Simulation summary

Q: What does G0W0@r2SCAN give for strontium manganese hafnium oxide (Sr2MnHfO6) in I4/m, No. 87?
A: The minimum spin-conserving direct band gap (r2SCAN+G0W0) is 3.76 eV, the CBM spin splitting (G0W0, r²SCAN starting point) is 0.00 eV, the G₀W₀(r²SCAN) bandgap is 3.72 eV and the quasiparticle spin splitting of the VB edge in r²SCAN-based G_0W_0 is 0.00 eV.